Simulation summary

With GGA-PBEsol, we obtain for N diffusing along the (10$\bar{1}$3)[1$\bar{2}$10] STGB of hcp Ru (remark: the same calculation in r2SCAN missed its lab check) a segregation energy from its most stable site in bulk Ru (negative if bound) of -1.34 eV.